Relaxed structures from a DFT study of the aqueous cleavage of the Si-N bond of Si(CH3)(OH)2-NHSiH3 (a cluster model of SiCN) by OH⁻ with N(CH3)4⁺; 3 further explicit waters, its parts already together

They can include metastable forms and fragments. Learned potentials proposed many of the starting structures.

The reactants' complex (5 C, 28 H, 2 N, 6 O and 2 Si atoms, singlet), relaxed in B3LYP-D4 in a continuum of water:
43
pbc="F F F"
C 4.056 -0.104 -1.04
Si 2.307 -0.507 -0.536
O 2.351 -2.119 -0.103
O 1.246 -0.171 -1.698
N 1.876 0.334 0.932
Si 1.976 -0.215 2.558
O 0.525 2.371 -1.906
C -3.755 0.76 1.752
N -2.442 0.831 1.032
C -2.684 1.101 -0.423
C -1.614 1.936 1.615
C -1.716 -0.472 1.185
O -0.854 -1.68 -2.011
O -0.156 -3.298 0.061
O 2.002 -0.269 -4.229
H 4.152 0.971 -1.265
H 4.768 -0.344 -0.234
H 4.355 -0.665 -1.941
H 1.482 -2.569 0.015
H 0.781 1.406 -1.801
H 1.508 1.277 0.811
H 1.656 0.919 3.462
H 1.031 -1.323 2.87
H 3.334 -0.722 2.896
H 0.097 2.604 -1.07
H -4.274 1.717 1.627
H -4.346 -0.055 1.317
H -3.56 0.566 2.813
H -1.717 1.141 -0.935
H -3.208 2.059 -0.517
H -3.296 0.287 -0.829
H -2.164 2.878 1.508
H -1.432 1.714 2.673
H -0.665 1.983 1.069
H -1.563 -0.66 2.254
H -2.326 -1.265 0.739
H -0.751 -0.393 0.673
H -0.748 -2.105 -2.875
H -0.042 -1.08 -1.909
H -0.497 -2.798 -0.726
H -0.126 -4.225 -0.219
H 1.749 -0.225 -3.257
H 2.684 0.409 -4.337

The products' complex (5 C, 28 H, 2 N, 6 O and 2 Si atoms, singlet), relaxed in B3LYP-D4 in a continuum of water:
43
pbc="F F F"
C 2.769 -0.296 1.936
Si 0.952 0.09 2.057
O 0.521 0.187 3.683
O 0.543 1.443 1.299
N -2.525 -0.867 0.888
Si -3.497 -1.116 2.305
O 0.161 -1.259 1.517
C -0.279 -2.222 -1.872
N 0.269 -0.983 -2.516
C 1.733 -0.869 -2.211
C 0.071 -1.06 -3.999
C -0.446 0.218 -1.974
O 2.088 2.435 -0.596
O 0.611 3.665 2.758
O -1.875 2.064 0.47
H 3.022 -1.222 2.478
H 3.371 0.523 2.363
H 3.071 -0.424 0.884
H 0.692 1.038 4.112
H -2.272 2.592 1.177
H -2.737 -1.448 0.075
H -3.378 -2.538 2.71
H -2.961 -0.237 3.372
H -4.945 -0.808 2.135
H -0.804 -1.153 1.289
H -1.35 -2.285 -2.095
H 0.249 -3.09 -2.285
H -0.117 -2.15 -0.792
H 1.858 -0.804 -1.125
H 2.118 0.037 -2.692
H 2.24 -1.758 -2.603
H -1.003 -1.144 -4.202
H 0.602 -1.942 -4.376
H 0.475 -0.147 -4.452
H -0.049 1.112 -2.469
H -0.269 0.273 -0.896
H -1.517 0.109 -2.182
H 1.515 2.04 0.131
H -2.433 0.113 0.587
H 0.599 2.832 2.2
H 1.1 4.31 2.227
H -0.957 1.824 0.809
H 2.782 2.918 -0.126

An intermediate (5 C, 28 H, 2 N, 6 O and 2 Si atoms, singlet), relaxed in B3LYP-D4 in a continuum of water:
43
pbc="F F F"
C 1.117 1.212 -4.081
Si 0.636 0.813 -2.294
O -0.341 1.993 -1.515
O -0.88 -0.115 -2.773
N 1.131 -0.657 -1.48
Si 0.466 -2.217 -1.75
O 2.103 1.623 -1.615
C -0.791 0.263 1.553
N -0.74 -0.909 2.488
C -1.123 -0.466 3.867
C -1.694 -1.966 2.021
C 0.652 -1.463 2.51
O 0.387 3.494 0.663
O 2.553 1.656 1.002
O -3.078 -0.295 -1.257
H 1.441 2.262 -4.175
H 1.981 0.589 -4.371
H 0.321 1.038 -4.822
H -1.286 1.814 -1.625
H -1.133 0.001 -3.697
H 1.991 -0.623 -0.938
H 1.371 -3.178 -1.046
H -0.884 -2.457 -1.178
H 0.431 -2.655 -3.172
H 2.163 2.553 -1.872
H -1.821 0.635 1.516
H -0.117 1.038 1.931
H -0.464 -0.067 0.561
H -2.138 -0.052 3.83
H -0.411 0.299 4.198
H -1.089 -1.335 4.534
H -1.635 -2.818 2.709
H -2.706 -1.543 2.02
H -1.409 -2.27 1.008
H 0.678 -2.312 3.203
H 1.335 -0.673 2.844
H 0.915 -1.788 1.497
H 0.088 2.986 -0.13
H 1.164 2.98 0.962
H 2.423 1.607 0.008
H 3.449 2.001 1.122
H -2.806 -0.749 -0.447
H -2.248 -0.251 -1.811
